formula; case; method; remark; result
bare TiN(100) surface; C atom (bonded to 2 H, C and Ga) of intact adsorbed GaEt3, adsorbed at an areal density of 0.86/nm²; r2SCAN ΔSCF on r2SCAN+rVV10 geometries; "not checked against measurements; the hole is probably overscreened in this small cell"; "core-level C 1s binding-energy shift (relative to C bonded to 2 H, C and Ga in gaseous GaEt3, after adding the adsorbate-free surface's work function) -1.98 eV; final-state (screening) part of the C 1s shift (relative to C bonded to 2 H, C and Ga in gaseous GaEt3, after adding the adsorbate-free surface's work function) -1.77 eV"
Si(100)-(2×1) with one OH and one H coadsorbed on each dimer in a non-alternating arrangement along the row; "C atom (in C4F5; bonded to 2 F and C; 1.1 Å above the adsorbate-free surface's top heavy atom) of reacted hexafluorobutadiene (split into C4F5 (on Si) and F (on Si)), adsorbed at an areal density of 0.85/nm²"; HSE06 ΔSCF on r2SCAN+rVV10 geometries; "not checked against measurements; other products may be lower; less sure, as electrons probably drifted into a level that the hole pulls down"; C 1s core-level shift (CLS) from the line of C with bonds to 2 F and to C in gas-phase C₄F₆ -2.45 eV
uncovered (110) face of molybdenum; "C atom (in C4H10Al; bonded to 2 H, C and Al) of reacted AlEt3 (split into C4H10Al (on Mo) and C2H5 (on Mo)), adsorbed at an areal density of 0.89/nm²"; RPBE ΔSCF on r2SCAN+rVV10 geometries; "not checked against measurements; other products may be lower"; core-level C 1s binding-energy shift (relative to C bonded to 2 H, C and Al in gaseous AlEt3, after adding the adsorbate-free surface's work function) -1.25 eV
a-SiO₂ functionalized with OH at 4.1 groups/nm²; "C atom (in C2H5Al; bonded to 2 H, C and Al) of the adsorbed product of the step O-H* + O-AlEt2* → (O)2AlEt* + C2H6 (earlier: AlEt3 monomer binds at O-H and loses Et as C2H6), adsorbed at an areal density of 0.69/nm²"; HSE06 ΔSCF on r2SCAN+rVV10 geometries; "not checked against measurements; one small patch, and a learned potential made the glass; the surface is metastable, as it has a lower form; the product may have lower forms"; C 1s core-level shift vs. C bonded to 2 H, C and Al in gas-phase Al(C2H5)3 0.76 eV
clean α-Al₂O₃(0001); "C atom (bonded to 3 H and C; one of 2 alike) of intact adsorbed ZnEt2, adsorbed at an areal density of 0.73/nm²"; PBEsol ΔSCF on r2SCAN+rVV10 geometries; "not checked against measurements; at best metastable, as a reacted form is lower"; core-level C 1s binding-energy shift (relative to C bonded to 3 H and C in gaseous ZnEt2) -0.25 eV
hydroxylated monoclinic HfO2(-111), with 2.3 terminal OH and 2.3 bridging OH per nm²; C atom (bonded to 2 H, C and P) of intact adsorbed BuPO3H2, coverage 0.76 per nm²; r2SCAN ΔSCF on r2SCAN+rVV10 geometries; "not checked against measurements; at best metastable, as a reacted form is lower"; "core-level C 1s binding-energy shift (relative to C bonded to 2 H, C and P in gaseous BuPO3H2) -0.65 eV; initial-state part of the C 1s shift (relative to C bonded to 2 H, C and P in gaseous BuPO3H2) 0.26 eV; final-state (screening) part of the C 1s shift (relative to C bonded to 2 H, C and P in gaseous BuPO3H2) -0.91 eV"
hydroxylated m-ZrO₂(1̄11) at a bridging OH coverage of 4.5 nm⁻²; "C atom (in C6H4N3; bonded to H and 2 C; one of 4 alike) of reacted benzotriazole (split into C6H4N3 (on Zr) and H (on O)), adsorbed at an areal density of 0.75/nm²"; r2SCAN ΔSCF on r2SCAN+rVV10 geometries; "not checked against measurements; other products may be lower"; "core-level C 1s binding-energy shift (relative to C bonded to H and 2 C in gaseous benzotriazole, 1.38 and 1.41 Å from its heavy neighbours) -0.85 eV; initial-state part of the C 1s shift (relative to C bonded to H and 2 C in gaseous benzotriazole, 1.38 and 1.41 Å from its heavy neighbours) 0.18 eV; final-state (screening) part of the C 1s shift (relative to C bonded to H and 2 C in gaseous benzotriazole, 1.38 and 1.41 Å from its heavy neighbours) -1.03 eV"
Ru(0001) with a quarter monolayer of atomic oxygen adsorbed at hcp hollows in a (2×2) arrangement; "C atom (bonded to 3 H and B; C-B 1.64 Å) of intact adsorbed BMe3, adsorbed at an areal density of 0.99/nm²"; r2SCAN ΔSCF on r2SCAN+rVV10 geometries; not checked against measurements; "core-level C 1s binding-energy shift (relative to C bonded to 3 H and B in gaseous BMe3, after adding the adsorbate-free surface's work function) -2.00 eV; initial-state part of the C 1s shift (relative to C bonded to 3 H and B in gaseous BMe3, after adding the adsorbate-free surface's work function) 0.85 eV; final-state (screening) part of the C 1s shift (relative to C bonded to 3 H and B in gaseous BMe3, after adding the adsorbate-free surface's work function) -2.85 eV"
clean NiSi(010) (Pnma setting, b the shortest axis); "C atom (bonded to 3 H and Si; one of 3 alike) of intact adsorbed SiMe3(OMe), adsorbed at an areal density of 0.89/nm²"; r2SCAN ΔSCF on r2SCAN+rVV10 geometries; "not checked against measurements; the thin slab distorts; the surface is metastable, as it has a lower form"; "core-level C 1s binding-energy shift (relative to C bonded to 3 H and Si in gaseous SiMe3(OMe), after adding the adsorbate-free surface's work function) -0.49 eV; initial-state part of the C 1s shift (relative to C bonded to 3 H and Si in gaseous SiMe3(OMe), after adding the adsorbate-free surface's work function) 1.66 eV; final-state (screening) part of the C 1s shift (relative to C bonded to 3 H and Si in gaseous SiMe3(OMe), after adding the adsorbate-free surface's work function) -2.15 eV"
bare Ir(111); "C atom (bonded to 3 H and C; C-C 1.52 Å; 3.0 Å above the adsorbate-free surface's top heavy atom) of intact adsorbed AlEt3, coverage 0.98 per nm²"; r2SCAN ΔSCF on r2SCAN+rVV10 geometries; "not checked against measurements; partly dissociated, with a bond stretched by over 18%"; "core-level C 1s binding-energy shift (relative to C bonded to 3 H and C in gaseous AlEt3, after adding the adsorbate-free surface's work function) -0.75 eV; initial-state part of the C 1s shift (relative to C bonded to 3 H and C in gaseous AlEt3, after adding the adsorbate-free surface's work function) 1.60 eV; final-state (screening) part of the C 1s shift (relative to C bonded to 3 H and C in gaseous AlEt3, after adding the adsorbate-free surface's work function) -2.35 eV"
β-Si₃N₄ (0001) with surface densities of 6.0 nm⁻² for NH₂ and 6.0 nm⁻² for NH; "C atom (in C10H24MoN3; bonded to N and 3 C; one of 2 alike) of the adsorbed product of the step N-H* + Mo(NtBu)2(NMe2)2 → N-Mo(NtBu)2(NMe2)* + HNMe2, adsorbed at an areal density of 0.67/nm²"; r2SCAN ΔSCF on r2SCAN+rVV10 geometries; "not checked against measurements; the product may have lower forms"; "core-level C 1s binding-energy shift (relative to C bonded to N and 3 C in gaseous Mo(NtBu)2(NMe2)2) -0.78 eV; initial-state part of the C 1s shift (relative to C bonded to N and 3 C in gaseous Mo(NtBu)2(NMe2)2) -0.07 eV; final-state (screening) part of the C 1s shift (relative to C bonded to N and 3 C in gaseous Mo(NtBu)2(NMe2)2) -0.71 eV"
pristine CoSi₂(111) terminated by a complete Si–Co–Si triple layer; "C atom (bonded to H, C and S, and to Si of the surface; one of 2 alike) of intact adsorbed thiophene, adsorbed at an areal density of 0.91/nm²"; RPBE ΔSCF on r2SCAN+rVV10 geometries; not checked against measurements; core-level C 1s binding-energy shift (relative to C bonded to H, C and S in gaseous thiophene, after adding the adsorbate-free surface's work function) -1.04 eV